First-principles data

Calculations on arsenic at the tin position (AsSn) in stannite-type silver zinc tin sulfide (1 in 4) with SevenNet-l3i5 (machine-learned potential) yield a substitution energy of 1.38 eV.
With MACE-MPA-0 (machine-learned potential), we obtain for germanium at the tellurium position (GeTe) in B3 beryllium telluride (1 in 27) a substitution energy of 2.64 eV.
With r²SCAN, we obtain for iron at the ruthenium position (FeRu) in C54 RuAl$_2$ (1 in 16) a substitution energy of 1.90 eV.
With GGA-PBEsol, we obtain for calcium at the potassium position (CaK) in beta-KP$_2$SbSe$_6$ in P2$_1$ (1 in 4) a substitution energy of -0.57 eV.